compound; system; method; remark; result
amorphous Si3N4 with 4.3 NH2 and 4.3 NH per nm²; "reaction RuO4 → RuO4* (in which the surface's Si-N bond parts) at a full inhibitor layer of acetic acid (bound by AcOH + NH2* → C2H3O2* + NH3; 4.3 per nm²), less one molecule per cell,, 1.16 nm² cell, gas at 10 Pa"; transition-state theory on optB88-vdW//r²SCAN+rVV10; "not checked against measurements; an upper limit; from a constrained structure, not a true saddle; its edge-sharing tetrahedra may be unusually reactive; one patch of a glass that a learned potential made; other bonds change too; the final products' energy is unknown; the slab has a lower form; the true top may be higher; with estimated vibrations"; "log10(r_net / s⁻¹) per site at 150 °C, competing reactions neglected -13.6; log10(r_net / s⁻¹) per site at 250 °C, competing reactions neglected -10.8; log10(r_net / s⁻¹) per site at 350 °C, competing reactions neglected -8.9"
amorphous SiO₂ with 4.1 OH per 100 Å² of surface; "reaction O-H* + MoCl5 → O-MoCl4* + HCl at a full inhibitor layer of acetic acid (bound by AcOH + OH* → C2H3O2* + H2O; 3.4 per nm²), less one molecule per cell,, 1.45 nm² cell, gas at 10 Pa"; transition-state theory on optB88-vdW//r²SCAN+rVV10; "not checked against measurements; one patch of a glass that a learned potential made; the slab has a lower form; with estimated vibrations"; "log10(r_net / s⁻¹) per site at 250 °C, competing reactions neglected -0.5; log10(r_net / s⁻¹) per site at 400 °C, competing reactions neglected -0.6; log10(r_net / s⁻¹) per site at 550 °C, competing reactions neglected -0.6"
hydroxylated monoclinic ZrO₂ (1̄11) surface with a bridging OH density of 4.5 nm⁻²; "reaction O-[C4H12NSi]* + HfCl4 → O-HfCl3* + [C4H12NSi]Cl* at a full inhibitor layer of bis(dimethylamino)dimethylsilane (bound by SiMe2(NMe2)2 + H* → SiC4H12N* + C2H7N; 2.3 per nm²), less one molecule per cell,, 1.33 nm² cell, gas at 10 Pa"; transition-state theory on HSE06-D3(BJ)//r²SCAN+rVV10; "not checked against measurements; the product can fall back, so it assumes a further step that takes 1 s; with estimated vibrations"; "log10(r_net / s⁻¹) per site at 150 °C, competing reactions neglected -17.6; log10(r_net / s⁻¹) per site at 250 °C, competing reactions neglected -14.0; log10(r_net / s⁻¹) per site at 350 °C, competing reactions neglected -11.7"
TiN(100) (clean surface); reaction pyridine → C5H4N* + H* (by C-H scission, on the surface's metal atoms), 1.16 nm² cell, gas at 10 Pa; transition-state theory on r²SCAN+rVV10; "this method missed its lab check on sticking probabilities; assumes that the H is carried off; its electronic state is in doubt"; "log10(r_net / s⁻¹) per site at 150 °C, competing reactions neglected -0.3; log10(r_net / s⁻¹) per site at 250 °C, competing reactions neglected 1.3; log10(r_net / s⁻¹) per site at 350 °C, competing reactions neglected 1.1; log10(r_net / s⁻¹) per site at 450 °C, competing reactions neglected 1.1"
clean Ru(0001); "reaction [CH3S]* + Ru(EtCp)2 → EtCp* + [CH3S]Ru(EtCp) (Ru(EtCp)2 = bis(ethylcyclopentadienyl)ruthenium) at a full inhibitor layer of methanethiol (bound by MeSH → CH3S* + ½ H2; 6.3 per nm²), 1.57 nm² cell, gas at 10 Pa"; transition-state theory on optB88-vdW//r²SCAN+rVV10; "not checked against measurements; from a constrained structure, not a true saddle; with estimated vibrations"; "log10(r_net / s⁻¹) per site at 150 °C, competing reactions neglected -44.1; log10(r_net / s⁻¹) per site at 250 °C, competing reactions neglected -36.0; log10(r_net / s⁻¹) per site at 350 °C, competing reactions neglected -30.4"
amorphous HfO₂ with 6.7 OH per 100 Å² of surface; "reaction [C6H6N]* + Ru(tmm)(CO)3 → [C6H6N]Ru(tmm)(CO)2* + CO (Ru(tmm)(CO)3 = tricarbonyl(trimethylenemethane)ruthenium) at a full inhibitor layer of aniline (bound by aniline + OH* → C6H6N* + H2O; 4.2 per nm²), less one molecule per cell,, 1.19 nm² cell, gas at 10 Pa"; transition-state theory on HSE06-D3(BJ)//r²SCAN+rVV10; "not checked against measurements; from a constrained structure, not a true saddle; one patch of a glass that a learned potential made; with estimated vibrations"; "log10(r_net / s⁻¹) per site at 150 °C, competing reactions neglected -24.5; log10(r_net / s⁻¹) per site at 250 °C, competing reactions neglected -19.9; log10(r_net / s⁻¹) per site at 350 °C, competing reactions neglected -16.8"
bare Cu(111); reaction HfCp2Me2 → HfC11H13* + CH3* (HfCp2Me2 = bis(cyclopentadienyl)dimethylhafnium), 0.88 nm² cell, gas at 10 Pa; transition-state theory on r²SCAN+rVV10; "this method missed its lab check on sticking probabilities; crowded by its periodic images; from a constrained structure, not a true saddle; the product can fall back, so it assumes a further step that takes 1 s; with estimated vibrations"; "log10(r_net / s⁻¹) per site at 150 °C, competing reactions neglected -3.6; log10(r_net / s⁻¹) per site at 250 °C, competing reactions neglected -5.7; log10(r_net / s⁻¹) per site at 350 °C, competing reactions neglected -7.0; log10(r_net / s⁻¹) per site at 450 °C, competing reactions neglected -8.0"
clean W(110); "reaction [C4H7O]* + Hf(MeCp)2Me(OMe) → Me* + [C4H7O]Hf(MeCp)2(OMe)* (Hf(MeCp)2Me(OMe) = methoxo(methyl)bis(methylcyclopentadienyl)hafnium) at a full inhibitor layer of butanal (bound by butanal → C4H7O* + ½ H2; 4.0 per nm²), 1.48 nm² cell, gas at 10 Pa"; transition-state theory on optB88-vdW//r²SCAN+rVV10; "not checked against measurements; a product has no bond to the surface, and might desorb; from a constrained structure, not a true saddle; with estimated vibrations"; "log10(r_net / s⁻¹) per site at 150 °C, competing reactions neglected -25.1; log10(r_net / s⁻¹) per site at 250 °C, competing reactions neglected -21.3; log10(r_net / s⁻¹) per site at 350 °C, competing reactions neglected -18.7"
amorphous Al₂O₃ with 7.2 OH per 100 Å² of surface; "reaction [CH3S]* + MoO2Cl2 → Cl* + [CH3S]MoO2Cl at a full inhibitor layer of methanethiol (bound by MeSH + OH* → CH3S* + H2O; 4.5 per nm²), less one molecule per cell,, 1.11 nm² cell, gas at 10 Pa"; transition-state theory on HSE06-D3(BJ)//r²SCAN+rVV10; "not checked against measurements; one patch of a glass that a learned potential made; the slab has a lower form; with estimated vibrations"; "log10(r_net / s⁻¹) per site at 250 °C, competing reactions neglected 1.8; log10(r_net / s⁻¹) per site at 400 °C, competing reactions neglected 1.8; log10(r_net / s⁻¹) per site at 550 °C, competing reactions neglected 1.2"
Si(100)-(2×1), with one H on each dimer atom; "reaction Si-H* + MoO2Cl2 → Si-Cl* + MoHO2Cl at a full inhibitor layer of butylphosphonic acid (bound by BuPO3H2 + H* → PC4H10O3* + H2; 5.1 per nm²), 1.18 nm² cell, gas at 10 Pa"; transition-state theory on optB88-vdW//r²SCAN+rVV10; "not checked against measurements; a higher saddle may lie on the way; from a constrained structure, not a true saddle; the true top may be higher; with estimated vibrations"; "log10(r_net / s⁻¹) per site at 250 °C, competing reactions neglected -24.0; log10(r_net / s⁻¹) per site at 400 °C, competing reactions neglected -18.7; log10(r_net / s⁻¹) per site at 550 °C, competing reactions neglected -15.3"
amorphous TiO₂ with 4.1 OH per 100 Å² of surface; reaction MoF6 → MoF5* + F*, 1.46 nm² cell, gas at 10 Pa; transition-state theory on optB88-vdW//r²SCAN+rVV10; "r2SCAN+rVV10 missed its lab check on sticking probabilities; a lower path may exist; one patch of a glass that a learned potential made; the product can fall back, so it assumes a further step that takes 1 s"; "log10(r_net / s⁻¹) per site at 150 °C, competing reactions neglected 0.7; log10(r_net / s⁻¹) per site at 250 °C, competing reactions neglected -1.8; log10(r_net / s⁻¹) per site at 350 °C, competing reactions neglected -3.5; log10(r_net / s⁻¹) per site at 450 °C, competing reactions neglected -4.7"
clean Co(0001); reaction Hf(NO3)4 → HfN4O12* (with its ring open), 0.84 nm² cell, gas at 10 Pa; transition-state theory on r²SCAN+rVV10; "this method missed its lab check on sticking probabilities; a lower path may exist; a lower, reacted state exists"; "log10(r_net / s⁻¹) per site at 150 °C, competing reactions neglected 4.1; log10(r_net / s⁻¹) per site at 250 °C, competing reactions neglected 4.0; log10(r_net / s⁻¹) per site at 350 °C, competing reactions neglected 4.0; log10(r_net / s⁻¹) per site at 450 °C, competing reactions neglected 4.0"
clean Mo(110); "reaction BuNH2 → C4H10N* + H* (by C-H scission; BuNH2 = butylamine), 1.12 nm² cell, gas at 10 Pa"; transition-state theory on optB88-vdW//r²SCAN+rVV10; "r2SCAN+rVV10 missed its lab check on sticking probabilities; assumes that the H is carried off"; "log10(r_net / s⁻¹) per site at 150 °C, competing reactions neglected 4.5; log10(r_net / s⁻¹) per site at 250 °C, competing reactions neglected 4.4; log10(r_net / s⁻¹) per site at 350 °C, competing reactions neglected 4.4; log10(r_net / s⁻¹) per site at 450 °C, competing reactions neglected 4.3"